Q: What does HSE06 ΔSCF on r²SCAN+rVV10 geometries give for an O atom (bonded to C; one of 5 alike) of intact adsorbed Mo(CO)6 on fluorinated (-111) surface of monoclinic HfO2 with 18.3 F atoms per nm² (adsorbed at an areal density of 0.76/nm²) (remark: its lab check passed, but had no case like this; the surface is metastable, as it has a lower form; a bond of the surface opens)?
A: The O 1s XPS peak position on a binding-energy scale zeroed at the adsorbate-free surface's vacuum level and calibrated with one measured line is 539.70 eV and the E_B(O 1s) − E_B(substrate O 1s) is 1.75 eV.

Q: What does r²SCAN ΔSCF on r²SCAN+rVV10 geometries give for an O atom (in H2HfO2; bonded to H and Hf; one of 2 alike) of the adsorbed product of the step O-H* + O-Hf(OH)3* → (O)2Hf(OH)2* + H2O (earlier: HfCl4 binds at O-H and loses Cl as HCl, then H2O replaces the grafted group's Cl with OH, releasing HCl (three times)) on a-SiO2 (4.1 OH/nm²) (adsorbed at an areal density of 0.69/nm²) (remark: its lab check passed, but had no case like this; one small patch, and a learned potential made the glass; the surface is metastable, as it has a lower form; the product may have lower forms)?
A: The O 1s XPS peak position on a binding-energy scale zeroed at the adsorbate-free surface's vacuum level and calibrated with one measured line is 537.96 eV, the E_B(O 1s) − E_B(substrate O 1s) is -0.25 eV, the O 1s CLS in the initial-state approximation, relative to the substrate peak is -0.40 eV and the relaxation contribution to the O 1s chemical shift with respect to the substrate peak is 0.15 eV.

Q: What does HSE06 ΔSCF on r²SCAN+rVV10 geometries give for an O atom (in ClMoO2; bonded to Mo; accepting an H bond from N; one of 2 alike) of the adsorbed product of the step N-H* + MoO2Cl2 → N-MoO2Cl* + HCl on AlN(10-10) with 1 ML of NH2 on Al and 1 ML of H on N (1 ML = one per top-layer atom of that element) (adsorbed at an areal density of 1.08/nm²) (remark: its lab check passed, but had no case like this; the product may have lower forms)?
A: The O 1s XPS peak position on a binding-energy scale zeroed at the adsorbate-free surface's vacuum level and calibrated with one measured line is 534.32 eV.

Q: What does PBEsol ΔSCF on r²SCAN+rVV10 geometries give for an O atom (in C5CrO5; bonded to C, and to Si of the surface) of reacted Cr(CO)6 (split into C5CrO5 (on Ni and Si) and CO (on Ni)) on bare NiSi(010), in the setting Pnma, whose b is the shortest axis (coverage 0.89 per nm²) (remark: its lab check passed, but had no case like this; the thin slab distorts; the surface is metastable, as it has a lower form; other products may be lower)?
A: The binding energy of the O 1s photoemission line (zero at the Fermi level, calibrated using one measured line) is 533.28 eV.

Task: estimate the HSE06 ΔSCF on r²SCAN+rVV10 geometries result for a surface O atom (bonded to Al, and to Ti of the adsorbate; accepting an H bond from O; 0.2 Å above the adsorbate-free surface's top heavy atom) beside the adsorbed product of the step O-H* + O-TiCl3* → (O)2TiCl2* + HCl (earlier: TiCl4 binds at O-H and loses Cl as HCl) on hydroxyl-terminated α-Al2O3(0001) at a bridging OH coverage of 15.3 nm⁻² (adsorbed at an areal density of 0.73/nm²) (remark: its lab check passed, but had no case like this; the product may have lower forms).
Answer: O 1s XPS peak position on a binding-energy scale zeroed at the adsorbate-free surface's vacuum level and calibrated with one measured line 534.42 eV and E_B(O 1s) − E_B(substrate O 1s) 0.26 eV

Task: estimate the HSE06 ΔSCF on r²SCAN+rVV10 geometries result for hydroxylated tetragonal SrTiO3(001), SrO-ended, with 3.3 OH that bridge two Sr and 3.3 lattice OH per nm² (remark: its lab check passed, but had no case like this; the real surface's full reconstruction is left out; the surface is metastable, as it has a lower form).
Answer: oxygen 1s ionisation energy (interior line, approx. 5 Å below the surface, relative to vacuum, calibrated against a single measured line) 532.50 eV

Q: What does r²SCAN ΔSCF on r²SCAN+rVV10 geometries give for an O atom (bonded to H and C; donating an H bond to O) of intact adsorbed HCOOH on bare, unpassivated amorphous InGaZnO4 (adsorbed at an areal density of 0.86/nm²) (remark: its lab check passed, but had no case like this; one small patch, and a learned potential made the glass; at best metastable, as a reacted form is lower)?
A: The O 1s XPS peak position on a binding-energy scale zeroed at the adsorbate-free surface's vacuum level and calibrated with one measured line is 539.80 eV, the E_B(O 1s) − E_B(substrate O 1s) is 3.76 eV, the O 1s CLS in the initial-state approximation, relative to the substrate peak is 2.03 eV and the relaxation contribution to the O 1s chemical shift with respect to the substrate peak is 1.73 eV.

Task: estimate the PBEsol ΔSCF on r²SCAN+rVV10 geometries result for an O atom (bonded to H and C, and to Cu of the surface) of intact adsorbed BuOH on clean Cu(111) surface (adsorbed at an areal density of 1.14/nm²) (remark: its lab check passed, but had no case like this).
Answer: binding energy of the O 1s photoemission line (zero at the Fermi level, calibrated using one measured line) 532.83 eV

Task: estimate the PBEsol ΔSCF on r²SCAN+rVV10 geometries result for a surface O atom (bonded to 3 Ti, and to Hf of the adsorbate; 0.2 Å above the adsorbate-free surface's top heavy atom) beside intact adsorbed HfBr4 on (111)-oriented TiN with O on every N site of the next growth layer and H attached to one of every three such O atoms (adsorbed at an areal density of 1.08/nm²) (remark: its lab check passed, but had no case like this; an idealized termination).
Answer: binding energy of the O 1s photoemission line (zero at the Fermi level, calibrated using one measured line) 531.44 eV

Task: estimate the r²SCAN ΔSCF on r²SCAN+rVV10 geometries result for an O atom (in ClMoO2; bonded to Mo; one of 2 alike) of the adsorbed product of the step O-H* + MoO2Cl2 → O-MoO2Cl* + HCl on GaAs(110) with 1 ML of OH on Ga and 1 ML of H on As (1 ML = one per top-layer atom of that element) (adsorbed at an areal density of 0.74/nm²) (remark: its lab check passed, but had no case like this; the surface is metastable, as it has a lower form; the product may have lower forms; less sure, as electrons probably drifted into a level that the hole pulls down).
Answer: O 1s XPS peak position on a binding-energy scale zeroed at the adsorbate-free surface's vacuum level and calibrated with one measured line 535.72 eV

Q: What does PBEsol ΔSCF on r²SCAN+rVV10 geometries give for an O atom (bonded to H and C) of intact adsorbed acetic acid on bare β-Si3N4(0001) (coverage 0.67 per nm²) (remark: its lab check passed, but had no case like this; the surface is metastable, as it has a lower form; at best metastable, as a reacted form is lower)?
A: The O 1s XPS peak position on a binding-energy scale zeroed at the adsorbate-free surface's vacuum level and calibrated with one measured line is 538.02 eV.

Q: What does r²SCAN ΔSCF on r²SCAN+rVV10 geometries give for an O atom (bonded to C; one of 3 alike) of intact adsorbed Co(CO)3(NO) on bare CoSi2(111), ending in a Si-Co-Si trilayer (coverage 0.91 per nm²) (remark: its lab check passed, but had no case like this; at best metastable, as a reacted form is lower)?
A: The binding energy of the O 1s photoemission line (zero at the Fermi level, calibrated using one measured line) is 532.84 eV.

Q: What does r²SCAN ΔSCF on r²SCAN+rVV10 geometries give for a surface O atom (bonded to 5 Mg, and to Si of the adsorbate; 0.1 Å above the adsorbate-free surface's top heavy atom) beside reacted trisilylamine (rearranged) on clean (100)-oriented MgO surface (adsorbed at an areal density of 0.71/nm²) (remark: its lab check passed, but had no case like this; other products may be lower)?
A: The O 1s XPS peak position on a binding-energy scale zeroed at the adsorbate-free surface's vacuum level and calibrated with one measured line is 534.22 eV, the E_B(O 1s) − E_B(substrate O 1s) is 0.35 eV, the O 1s CLS in the initial-state approximation, relative to the substrate peak is 0.56 eV and the relaxation contribution to the O 1s chemical shift with respect to the substrate peak is -0.21 eV.

Q: What does r²SCAN ΔSCF give for an O atom (bonded to 2 Hf at 1.98 to 2.00 Å and 1 La at 2.21 Å; bonded to the added La; 2.4 Å into the monoclinic HfO2(010) from the electrode's outer plane) at La on Ti's site (0.5 Å outside the electrode's outer plane) in a stack of TiN(001)/m-HfO2(010)/TiN(001) stack with 3.7 extra O atoms per nm² (remark: atoms' shifts narrowly missed their lab check; one small model of the interface; the oxide's binding energies are probably too high)?
A: The oxygen 1s photoelectron binding energy E_b below the Fermi level, calibrated to one experimental reference line is 530.43 eV.

Task: estimate the RPBE ΔSCF on r²SCAN+rVV10 geometries result for a surface O atom (bonded to Ru, and to Si of the adsorbate; 0.8 Å above the adsorbate-free surface's top heavy atom) beside reacted SiH2I2 (split into HISi (on O and Ru), H (on Ru) and I (on Ru)) on Ru(0001)-p(2×2)-O (θ = 1/4, hcp sites) (adsorbed at an areal density of 0.99/nm²) (remark: its lab check passed, but had no case like this; other products may be lower).
Answer: binding energy of the O 1s photoemission line (zero at the Fermi level, calibrated using one measured line) 529.29 eV

Q: What does r²SCAN ΔSCF on r²SCAN+rVV10 geometries give for an O atom (in CO; bonded to C) of reacted Mo(CO)6 (split into C5MoO5 (on W) and CO (on W)) on clean W(110) surface (adsorbed at an areal density of 0.88/nm²) (remark: its lab check passed, but had no case like this; other products may be lower)?
A: The binding energy of the O 1s photoemission line (zero at the Fermi level, calibrated using one measured line) is 530.97 eV.

Task: estimate the HSE06 ΔSCF on r²SCAN+rVV10 geometries result for an O atom (in C5H6F3O2; bonded to C, and to Si of the surface; accepting an H bond from O) of reacted trifluoroacetylacetone (enol) (turned into C5H6F3O2 (with H from the slab, on Si)) on hydrogen-passivated Si(100)-2×1 surface with a single H on every dimer atom (adsorbed at an areal density of 0.85/nm²) (remark: its lab check passed, but had no case like this; other products may be lower).
Answer: O 1s XPS peak position on a binding-energy scale zeroed at the adsorbate-free surface's vacuum level and calibrated with one measured line 536.82 eV

Task: estimate the RPBE ΔSCF on r²SCAN+rVV10 geometries result for an O atom (in CH3O; bonded to C, and to 3 Mo of the surface) of reacted SiMe3(OMe) (split into C3H9Si (on O) and CH3O (on Mo)) on (110) surface of molybdenum with a 2×1 superstructure of oxygen in threefold hollows at half-monolayer coverage (adsorbed at an areal density of 0.89/nm²) (remark: its lab check passed, but had no case like this; other products may be lower).
Answer: binding energy of the O 1s photoemission line (zero at the Fermi level, calibrated using one measured line) 532.11 eV

Q: What does PBEsol ΔSCF on r²SCAN+rVV10 geometries give for a surface O atom (bonded to 2 Zr; accepting an H bond from O; 0.3 Å below the surface's top heavy atom; one of 4 alike) of OH-terminated m-ZrO2(001) (7.5 bridging OH nm⁻²) (remark: its lab check passed, but had no case like this)?
A: The O 1s core-electron binding energy (CEBE) relative to vacuum after calibration to a single measured line is 534.71 eV and the E_B(O 1s) − E_B(substrate O 1s) is -0.42 eV.

Q: What does PBEsol ΔSCF on HSE06 geometries give for the mean line of the regular O atoms inside the amorphous Al2O3 in a stack of amorphous In3GaZn2O8 with an amorphous Al2O3 overlayer (remark: one small model of the interface; includes this model's interface dipole)?
A: The energy of the O 1s core level below the valence band maximum (VBM) of amorphous In3GaZn2O8, calibrated to a single measured line is 529.86 eV.

Task: estimate the PBEsol ΔSCF on r²SCAN+rVV10 geometries result for a surface O atom (bonded to 4 Zn; 2.6 Å below the surface's top heavy atom; one of 8 alike) of hydroxylated wurtzite ZnO(10-10), with 3.0 terminal OH, 3.0 bridging OH and 3.0 H2O per nm².
Answer: O 1s core-electron binding energy (CEBE) relative to vacuum after calibration to a single measured line 535.05 eV and E_B(O 1s) − E_B(substrate O 1s) 0.00 eV

Q: What does PBEsol ΔSCF on r²SCAN geometries give for an O atom (bonded to 2 Hf at 1.98 to 2.00 Å and 1 W at 2.12 Å; 2.2 Å into the amorphous HfO2 from the electrode's outer plane) in a stack of W/a-HfO2/W junction with (110)-oriented electrodes (remark: atoms' shifts narrowly missed their lab check; one small model of the interface; the stack has a lower, rebuilt form; the oxide's binding energies are probably too high)?
A: The oxygen 1s photoelectron binding energy E_b below the Fermi level, calibrated to one experimental reference line is 531.12 eV.

Task: estimate the r²SCAN ΔSCF on r²SCAN+rVV10 geometries result for an O atom (bonded to C; O-C 1.17 Å) of intact adsorbed CoCp(CO)2 on Ir(111), with a quarter layer of O in fcc hollows (2×2) (coverage 0.98 per nm²) (remark: its lab check passed, but had no case like this; partly dissociated, with a bond stretched by over 18%; at best metastable, as a reacted form is lower; a bond of the surface opens).
Answer: binding energy of the O 1s photoemission line (zero at the Fermi level, calibrated using one measured line) 531.05 eV